[HSE06] hexagonal WSi4As2P4 (P-6m2, no. 187): calculated band gap = 0.72 eV